{"compound": "CH/Mo(111)", "system": "supercell area of 1.2 nm²", "method": "r2SCAN+rVV10//rev-vdW-DF2", "ΔE_f per adsorbate at 0.8 nm^-2 vs. CH₄(g) and H₂(g), mean [eV]": 0.63, "ΔE_f per adsorbate at 3.3 nm^-2 vs. CH₄(g) and H₂(g), mean [eV]": 0.42, "ΔE_f per adsorbate at 5.8 nm^-2 vs. CH₄(g) and H₂(g), mean [eV]": 0.40}